DFT results

Task: estimate the rev-vdW-DF2//r2SCAN+rVV10 result for the etch step (*N)2(*NH)Si(CF3) + HCl(g) → (*N)2(*NH)SiCl + CHF3(g) (HCl replacing CF3) on NH2/NH-terminated β-Si3N4(0001) (6.0 NH2/nm², 6.0 NH/nm²) (1.50 nm² cell) (remark: r2SCAN+rVV10 missed its lab check on barriers).
Answer: activation barrier (from the adsorbed state) 2.04 eV, transition-state energy (relative to the separated reactants) 1.84 eV and reverse barrier (from the adsorbed products) 3.31 eV

Q: What does r2SCAN give for an In atom (bonded to 6 O; 3.90 Å from the defect) (the lower in shift of 2 such) at an O vacancy holding one H (charge -1; as H on metal; the missing O was bonded to 1 In, 1 Ga and 1 Zn; nearest metals In at 1.7 Å, Ga at 1.8 Å, Zn at 2.1 Å, Zn at 2.8 Å and Ga at 3.1 Å) in amorphous InGaZnO4 cooled from the melt at 3 K/ps (remark: not checked against measurements; a learned potential made the glass; metals trap two of the electrons, and in HSE06 such forms are almost never as stable as charge +1; without the cell's charged background, about 0.2 eV higher per unit of positive charge; with the core hole its sign may differ)?
A: The initial-state In 1s binding-energy shift (relative to its element's mean in the defect-free film) is -0.48 eV and the initial-state In 1s binding-energy shift (relative to the same atom without the defect) is -0.02 eV.

Q: What does ωB97M-V//ωB97X-D3(BJ) give for the gas-phase ion-pair formation e⁻ + Si(OH)3 → Si(OH)2⁺ + OH⁻ + e⁻ (remark: not checked against measurements)?
A: The thermochemical threshold energy at 0 K is 10.63 eV.

Q: What does r2SCAN-D4//ωB97X-D3(BJ) give for gaseous Fe(allyl)2 (name: bis(allyl)iron) (remark: not checked against measurements; a ground state's spin is unsure)?
A: The adiabatic electron affinity is 0.22 eV and the anion vertical detachment energy is 1.39 eV.

Task: estimate the LAK on r2SCAN geometries result for an O atom (bonded to 1 In and 2 Ga; 3.91 Å from the defect) at an O vacancy holding two H (charge +2; as one H on metal and a hydroxyl; the missing O was bonded to 1 Ga and 3 Zn; nearest metals Zn at 1.8 Å, Zn at 1.9 Å, Zn at 2.1 Å, Ga at 2.4 Å and In at 3.4 Å) in amorphous In-Ga-Zn-O (In:Ga:Zn = 1:2:1) (remark: such values missed their lab check; a learned potential made the glass).
Answer: quadrupole coupling C_Q of ¹⁷O 4.20 MHz

Task: estimate the LDA result for an anatase cell of 8 TiO2 units in which magnesium replaces 1 of the titanium atoms and 1 oxygen atom is missing (lowest arrangement found, stress-free, space group Cm, the ideal anatase cell's axes a ≤ b, single domain at 0 K and fixed strain) (remark: the same calculation in r2SCAN+rVV10 missed its lab check; the anatase cell is probably only metastable; the cell is polar, so this may be a frozen ferroelectric's response).
Answer: mean static permittivity 43.7, static permittivity along a 35.0, static permittivity along b 76.8 and static permittivity along c 19.3

Q: What does PBEsol on HSE06 geometries give for a vacancy of Si in zinc-blende SiGe [F-43m] (an ordered alloy, charge +1, spin 1/2, about C3v symmetry, nucleus: Ge with 4 Si at 2.40 to 2.41 Å, 4.0 Å from the atom with the most spin, mean of 3 alike) (remark: sensitive to the k-mesh)?
A: The net spin on the atom (in its Voronoi cell) is 0.032 electrons.

Task: estimate the transition-state theory on r2SCAN+rVV10 result for the reaction Hacac → C5H7O2* + H* (by C-H scission; Hacac = acetylacetone (enol)) on bare Cu(111) (0.88 nm² cell, gas at 10 Pa) (remark: this method missed its lab check on sticking probabilities).
Answer: log10 of the prefactor of the reaction from the adsorbed state in s⁻¹ (250 °C) 11.2 and log10 of the rate constant of the reaction from the adsorbed state in s⁻¹ (250 °C) 4.3

Task: estimate the PBEsol ΔSCF on r2SCAN+rVV10 geometries result for a C atom (in C2H5Ga; bonded to 3 H and C) of reacted GaEt3 (split into C2H5Ga (on Rh) and 2 × C2H5 (on Rh)) on clean (111) surface of rhodium (coverage 1.01 per nm²) (remark: not checked against measurements; other products may be lower; the hole is probably overscreened in this small cell; a charge-transfer final state, so the main line may lie higher).
Answer: core-level C 1s binding-energy shift (relative to C bonded to 3 H and C in gaseous GaEt3, after adding the adsorbate-free surface's work function) -0.28 eV

Q: What does DD-PBE0 + transition-state theory with r2SCAN prefactors give for H interstitial in amorphous In-Ga-Zn-O (In:Ga:Zn = 5:1:3) (mean over sites) (remark: a learned potential made the glass; not checked against measurements)?
A: The log10 of the lowest-barrier hop's rate per second (charge +1, the proton moves to another O, at 100 °C) is 3.9, the log10 of the lowest-barrier hop's rate per second (charge +1, the proton moves to another O, at 250 °C) is 6.7 and the log10 of the lowest-barrier hop's rate per second (charge +1, the proton moves to another O, at 400 °C) is 8.0.

Q: What does ωB97X-D3(BJ) give for the gas-phase oxidative addition Ni(CO)3 + CH3CH2I → Ni(C2H5)I(CO)3?
A: The Hirshfeld charge on the Ni in the first reactant is -0.04 e, the C-I distance (reacting bond in the second reactant) is 2.13 Å, the C-I Mayer bond order (reacting bond in the second reactant) is 1.03 and the Hirshfeld charge on the C at the reaction site in the second reactant is -0.08 e.

Task: estimate the r2SCAN result for the recoil ejection of Br from the surface of initially bare monoclinic HfO2(-111), then modified (O replaced by 2 Br: 0.8 per nm²) (kick along the outward normal to the Br atom, which has 2 Br-Hf bonds to the surface and lies 0.20 Å below the highest atom, 1.31 nm² cell at 0 K) (remark: on a coarse k-mesh that may miss the band edges).
Answer: calculated band gap of the slab (before the kick) 4.20 eV

Task: estimate the LDA result for polar orthorhombic (Pca21) ZrO2 with Ga on 6.25% of the cation sites and compensating vacancies on 1.56% of the O sites ((001) film at +3% biaxial strain, one quasi-random Zr30Ga2O63 cell, single domain, axis 1 the long one and 3 along the polarization as counted from fluorite) (remark: not checked against measurements).
Answer: elastic constant C11 226 GPa, elastic constant C22 336 GPa, elastic constant C33 334 GPa, elastic constant C23 115 GPa, elastic constant C13 85 GPa and elastic constant C12 60 GPa

Q: What does r2SCAN+rVV10 give for a Br atom (bonded to Ti; accepting an H bond from O; one of 4 alike) of intact adsorbed TiBr4 on surface-hydroxylated (0001) α-Al2O3 (areal density of bridging OH = 15.3 nm⁻²) (coverage 0.73 per nm²)?
A: The bond length Br-Ti is 2.49 Å, the hydrogen-bond length from H to its acceptor (accepted from O) is 2.29 Å and the height above the adsorbate-free surface's top heavy atom is 2.8 Å.

Q: What does ωB97M(2)//PBE0-D3(BJ) give for the gas-phase reaction TeH(NiPr2) → TeH + NiPr2 (remark: not checked against measurements; spin-orbit coupling is treated only roughly)?
A: The bond dissociation enthalpy at 298 K is 167.6 kJ/mol.

Task: estimate the r2SCAN-D4//ωB97X-D3(BJ) result for the gas-phase reaction MoCl5 + Si(OSiH3)3 → MoCl4 + SiCl(OSiH3)3 (second reactant: a molecular model of an E′ centre, which is a threefold Si with an unpaired electron; surface modeled: silica) (remark: not checked against measurements).
Answer: reaction enthalpy at 298 K -284.7 kJ/mol